Calculated properties

| compound | symmetry | case | theory | remark | result |
|---|---|---|---|---|---|
| a 6-atom Ti cluster on monolayer MoTe2 | - | lowest form found, unreacted with the surface | rev-vdW-DF2 | the same calculation in r2SCAN+rVV10 missed its lab check | binding energy per atom against isolated adatoms (positive if bound) 1.58 eV; energy to detach one atom as an isolated adatom 2.15 eV; energy per atom relative to the bulk metal 1.78 eV; binding energy per atom against free atoms (positive if bound) 3.60 eV; energy to split into adsorbed clusters of 3 and 3 atoms 2.20 eV |
| amorphous indium zinc oxide with an atomic In:Zn ratio of 5:1 | - | O atom (bonded to 3 In; 3.33 Å from the defect) at interstitial H (charge -1; as H on metal; nearest metals In at 1.8 Å, In at 1.9 Å, Zn at 2.2 Å, Zn at 3.5 Å and In at 3.5 Å) | DFT-r2SCAN | such values missed their lab check; a learned potential made the glass; usually not the lowest form at this charge | quadrupole coupling C_Q of ¹⁷O 5.53 MHz; field-gradient asymmetry η 0.46 |
| monoclinic ZrO2 | P21/c | Mg on Zr's site next to Nb on Zr's site, charge -2, spin 1/2, about C1 symmetry, nucleus: O with 1 Nb at 2.01 Å and 2 Zr at 2.09 to 2.14 Å, 2.01 Å from the atom with the most spin | r2SCAN on HSE06 geometries | the sign means little, as η is near 1 | quadrupole coupling eQVzz/h of ¹⁷O -1.32 MHz |
| otherwise H-covered Ge(001) with a (2×1) reconstruction | - | reaction Ge2H6(g) → GeH3* + GeH3* (dissociative adsorption; GeH3 goes to the Ge atom and GeH3 to the Ga atom) at the two atoms of one dimer (bare Ge and bare Ga), 2.56 nm² supercell | HSE06-D3(BJ)//r2SCAN+rVV10 | r2SCAN+rVV10 missed its lab check on barriers | activation barrier (from the adsorbed state) 0.83 eV; transition-state energy (relative to the separated reactants) 0.08 eV; overall barrier (largest rise from any state to a later one) 0.83 eV |
| amorphous gallium zinc oxide with an atomic Ga:Zn ratio of 1:2 | - | O atom (neighbours Ga at 1.81 Å (which has 3 O), Ga at 1.85 Å (4 O), Zn at 1.92 Å (3 O); 2.54 Å from the defect) at an O vacancy (charge 0; the missing O was bonded to 3 Ga and 1 Zn; nearest metals Ga at 1.6 Å, Ga at 1.7 Å, Ga at 2.1 Å, Zn at 2.4 Å and Ga at 3.1 Å) | LAK with a full core hole on r2SCAN geometries | such values missed their lab check; a learned potential made the glass | shift of the onset of the O K-edge absorption (relative to the same atom without the defect) -0.57 eV; shift of the centroid of the O K-edge absorption (relative to the same atom without the defect) -0.03 eV |
| migration of P along a Σ3 [1-10](112) symmetric tilt grain boundary in fcc-Ir | - | - | DFT-PBEsol | the same calculation in r2SCAN missed its lab check | migration barrier of the pair of substitutional P and a vacancy on Ir sites (along [1-10]) 1.14 eV; migration barrier of the pair of substitutional P and a vacancy on Ir sites (along [11-1]) 1.53 eV; migration barrier of the P interstitial or interstitialcy (along [1-10]) 1.22 eV; migration barrier of the P interstitial or interstitialcy (along [11-1]) 3.60 eV |
| cubic Al4Sb3As | P-43m | P incorporated on the Sb sublattice (PSb), chemically ordered alloy | DD-RSH-CAM | - | only stable charge 0.00 e |
| α-GaN | - | Ga vacancy neighboring Sc incorporated on the Ga sublattice (VGa–ScGa), charge -3, atom: Ga with 4 N at 1.84 to 2.00 Å, 3.1 Å from the defect | HSE06 ΔSCF on r2SCAN geometries | such values missed their lab check, which had only other elements | core-level Ga 2p binding-energy shift (relative to the perfect crystal) -1.41 eV |
| gas-phase dissociation Zr(NMe2)3(OSiH3)⁺ → Zr(NMe2)2(OSiH3)⁺ + NMe2 | - | - | ωB97M-V//ωB97X-D3(BJ) | not checked against measurements | dissociation energy at 0 K 2.30 eV |
| short-circuited SrNbO3(001)/wurtzite GaN(0001)/SrNbO3(001) capacitor with NbO2-terminated electrodes | - | 8 cation monolayers thick, cubic perovskite SrNbO3 strained to fit the film, single domain | PBEsol on r2SCAN+rVV10 geometries | the same calculation in r2SCAN+rVV10 missed its lab check; an interface reacted; sensitive to the k-mesh; includes any change in the interface's bonding | change in the electron barrier on polarization switching (pointing away from the electrode minus toward it) -0.20 eV |
| amorphous indium gallium oxide with an atomic In:Ga ratio of 1:1 | - | In atom (neighbours O at 2.07, 2.12, 2.16, 2.33 and 2.40 Å; H at 1.81 Å; nearest metal Ga at 3.01 Å; 1.81 Å from the defect) at an O vacancy holding one H (charge -1; as H on metal; the missing O was bonded to 2 In and 1 Ga; nearest metals Ga at 1.5 Å, In at 1.8 Å, In at 2.3 Å, Ga at 3.0 Å and Ga at 3.3 Å) | LAK on r2SCAN geometries | such values missed their lab check, which had only other elements; a learned potential made the glass; it may ionize in a larger cell; metals trap two of the electrons, and in HSE06 such forms are almost never as stable as charge +1; the sign means little, as η is near 1 | quadrupole coupling C_Q of ¹¹⁵In -190 MHz; field-gradient asymmetry η 0.94 |
| amorphous In-Ga oxide (In:Ga = 3:1) | - | O atom (bonded to 3 In; 3.12 Å from the defect) at an O vacancy holding one H (charge -1; as H on metal; the missing O was bonded to 4 In; nearest metals In at 2.0 Å, In at 2.3 Å, In at 2.3 Å, In at 2.3 Å and In at 3.6 Å) | LAK on r2SCAN geometries | such values missed their lab check; a learned potential made the glass; it may ionize in a larger cell; metals trap two of the electrons, and in HSE06 such forms are almost never as stable as charge +1 | quadrupole coupling C_Q of ¹⁷O 4.25 MHz |
| C | Fd-3m | W on C's site at the 90° Shockley partial, Burgers vector 1/6⟨112⟩, line along ⟨110⟩, glide plane (111), core structure: glide set, with the double-period reconstruction, one defect per 10.1 Å of line | HSE06 on r2SCAN geometries | not checked against measurements | most stable charge state (at the core, Fermi level at mid-gap) 0.00 e; most stable charge state (in the bulk, Fermi level at mid-gap) 0.00 e; transition level above the bulk valence band (+1/0, at the core) 0.92 eV; transition level above the bulk valence band (0/-1, at the core) 3.79 eV; transition level above the bulk valence band (-1/-2, at the core) 3.93 eV; transition level above the bulk valence band (+2/+1, in the bulk) 0.41 eV |
| interstitial H near the Al2O3/Ge(001) interface | - | 4.6 Å into the amorphous Al2O3 from interface 1, the upper (001) face of Ge against Al2O3, bonded to 1 O at charge +1, bonded to 2 Al at charge -1, Fermi level at the VBM of Ge, against H2 molecules | DFT-r2SCAN | one site in one model; not checked against measurements | formation energy (charge -1) 2.58 eV |
| CH2N adsorbate on the Al/Ru-terminated RuAl(110) facet | - | - | RPBE//rev-vdW-DF2 | the same calculation in rev-vdW-DF2 missed its lab check | formation energy (against CH4(g), NH3(g) and H2(g)) 1.42 eV |
| InMe3 adsorbed on Si(100)-(2×1), with one Br on each dimer atom | - | not dissociated, surface concentration 0.85E14 cm-2 | r2SCAN+rVV10 | at best metastable, as a reacted form is lower in r2SCAN+rVV10 | shortest bond from adsorbate In to surface Br 3.23 Å; largest change in In-C bond length on adsorption 0.014 Å |
| SnF4(001) | - | reaction SnH4* → Sn vacancy + SnH4(g) at a top Sn atom (originally bonded to 6 F), 1.65 nm² cell | r2SCAN+rVV10 | not checked against measurements; a state may be metastable | desorption energy of the etch product 2.82 eV |
| O vacancy with added NH near the interface of nitrided SiO2 on the polar faces of 4H-SiC | - | 0.9 Å past interface 1 into nitrided amorphous SiO2 on the 4H-SiC(0001) Si face | TASK | one site in one model; a metastable level in HSE06; the passivant doesn't stay bonded at the defect; includes a wider rearrangement of the stack; its rebonding leaves an atom further out short of a bond; the same calculation in HSE06 missed its lab check | transition level above valence band of 4H-SiC (+2/+1) 0.63 eV; transition level above valence band of 4H-SiC (+1/0) 0.19 eV |
| transition state for the gas-phase ligand-exchange reaction Al(C2H5)2Cl + Zn(C2H5)2 → Al(C2H5)3 + Zn(C2H5)Cl | - | on the S = 0 spin surface | ωB97X-D3(BJ) | - | Zn-Cl distance (forming bond) 4.21 Å; Zn-Cl Mayer bond order (forming bond) 0.00 |
| unpassivated Ag(111) surface | - | reaction MoCl5 → MoCl4* + Cl* (dissociative adsorption), 1.15 nm² supercell | rev-vdW-DF2//r2SCAN+rVV10 | r2SCAN+rVV10 missed its lab check on barriers | activation barrier (from the adsorbed state) 0.38 eV; transition-state energy (relative to the separated reactants) -1.58 eV; reverse barrier 0.28 eV |
| clean Ge(001)-2×1 | - | reaction SiF4(g) → SiF3* + F* (dissociative adsorption; the two halves go to the two atoms of one dimer) at whichever two nearby dimer atoms give the lowest path (bare Ge and bare Ge), 2.56 nm² cell | r2SCAN+rVV10 | this method missed its lab check on barriers | activation barrier (from the adsorbed state) 0.72 eV; transition-state energy (relative to the separated reactants) 0.41 eV; reverse barrier 0.89 eV; overall barrier (largest rise from any state to a later one) 0.72 eV |
| β-Ga2O3 | C2/m | Sr on Ga's site, charge 0, spin 1/2, on the Ga site with 6 O at a mean 2.00 Å, about C1 symmetry, nucleus: Ga with 6 O at 1.93 to 2.09 Å, 2.09 Å from the atom with the most spin | r2SCAN on HSE06 geometries | a lower, rearranged state exists; the isotropic part lacks core polarization; in a test radical the isotropic part was over 25% off the all-electron value | isotropic ⁶⁹Ga hyperfine coupling a -32.9 MHz; axial ⁶⁹Ga hyperfine coupling b (A∥ = a + 2b) 0.41 MHz |
| Cu(111) (clean surface) | - | surface Cu atom (bonded to 9 Cu, and to Ru of the adsorbate; level with the adsorbate-free surface's top heavy atom) beside intact adsorbed RuCpEt(CO)2, surface concentration Γ = 1.14 nm⁻² | RPBE ΔSCF on r2SCAN+rVV10 geometries | its lab check passed, but had no case like this | core-level Cu 2p3/2 binding energy (from the Fermi level, calibrated to one measured line) 932.64 eV; core-level Cu 2p3/2 binding-energy shift (relative to the substrate's own line) -0.17 eV |
| rutile TiO2 with 2 Y for Ti and 1 O vacancy in 8 formula units | - | lowest arrangement found, (101) film clamped to the lattice of SnO2, space group P1, the ideal rutile cell's axes | DFT-PBEsol | not checked against measurements; the film keeps a shear from its dopants' order; undoped rutile TiO2 comes out much too soft; includes local shifts around the defects | ionic polarization from formal charges 9.8 μC/cm² |
| Ta(110) (clean surface) | - | surface Ta atom (bonded to H and 10 Ta, and to C of the adsorbate; 0.2 Å above the adsorbate-free surface's top heavy atom; one of 2 alike) beside reacted Ru(EtCp)2 (split into C14H17Ru (on Ta) and H (on Ta)), surface concentration Γ = 0.81 nm⁻² | r2SCAN+rVV10 | other products may be lower | bond length Ta-H 2.09 Å; shortest bond length Ta-Ta 2.82 Å; longest bond length Ta-Ta 3.34 Å; bond length Ta-C (to the adsorbate) 2.44 Å |
| amorphous In-Ga-Zn-O (In:Ga:Zn = 5:1:6) | - | O atom (bonded to 2 In and 2 Zn; 3.96 Å from the defect) at two interstitial H from a split H2 (charge 0; as one H on metal and a hydroxyl; the metals nearest to either H are Zn at 1.7 Å, Zn at 1.8 Å, In at 2.7 Å, Zn at 2.7 Å and Zn at 2.7 Å) | DFT-r2SCAN | such values missed their lab check; a learned potential made the glass | quadrupole coupling C_Q of ¹⁷O 3.20 MHz; field-gradient asymmetry η 0.42 |
| reaction Hf(N(CH3)2)(NH3)(Cp)* → Hf(HN(CH3)2)(NH2)(Cp)* on Hf/N-terminated HfN(100) | - | - | RPBE//rev-vdW-DF2 | only an estimate, as no saddle converged | activation barrier from the adsorbed reactant 1.07 eV |
| unmodified ruthenium (0001) | - | ordered monolayer of the phosphonic acid C6H2F5O3P (R-PO(OH)2 → RPO3H* + ½ H2, R = pentafluorophenyl), coverage 3.97 molecules nm⁻², 2 per surface cell | BEEF-vdW on rev-vdW-DF2 geometries | not checked against measurements | reaction energy per molecule (from the uncoated surface and the gas, negative if favourable) -1.99 eV; work function of the uncoated surface 5.24 eV |
| gas-phase dissociative electron attachment e⁻ + CoCp(chd) → Co(chd) + Cp⁻ | - | chd: 1,3-cyclohexadiene | B2GP-PLYP-D3(BJ)//ωB97X-D3(BJ) | not checked against measurements; the double hybrid and the other functionals disagree; a ground state's spin is unsure; spin-contaminated | thermochemical threshold energy at 0 K 4.09 eV |
| wurtzite AlN | P63mc | Ga on Al's site next to a vacancy of N, charge -2, spin 1/2, about Cs symmetry, nucleus: N with 4 Al at 1.86 to 1.94 Å, 3.55 Å from the atom with the most spin, mean of 2 alike | DFT-HSE06 | - | principal ¹⁴N hyperfine value (smallest in size) 23.9 MHz; principal ¹⁴N hyperfine value (middle in size) 24.1 MHz; principal ¹⁴N hyperfine value (largest in size) 30.8 MHz; core-polarization part of the isotropic ¹⁴N hyperfine coupling -1.79 MHz |
| acid hydrolysis of the W–O bond in the WO3 cluster model WO2(OH)-OWO2OH by aqueous H3O⁺ | - | 1 M etchant, +4 explicit H2O, hydrolytic cleavage | ωB97M-V/SMD//B3LYP-D4 | this method missed its lab check; the change with temperature is unreliable; the vibrations don't confirm a saddle; the metal has fewer neighbors than in many solids, so may react far more easily than its film; the metal may hold too few waters; ωB97M-V's barriers on metals are below measured ones; forms with a further bridge, which can be much lower, were left out | Gibbs energy barrier at 80 °C (largest rise from the reactants or any minimum reached first) 42.5 kJ/mol; log10 of the Eyring rate per bond in s⁻¹ (80 °C, 1 mol/L of etchant) 6.6; Gibbs energy barrier at 160 °C (largest rise from the reactants or any minimum reached first) 43.3 kJ/mol; log10 of the Eyring rate per bond in s⁻¹ (160 °C, 1 mol/L of etchant) 7.7 |
| surface step AlH(CH3)2Cl* + NiCl* → AlH(CH3)Cl* + Ni(CH3)Cl* on the aluminum-terminated (100) face of NiAl | - | - | optB88-vdW//rev-vdW-DF2 | this method puts whole depositions too far uphill; a bond is so stretched that an adsorbate may be little more than its pieces | reaction energy (each species adsorbed separately) -0.39 eV |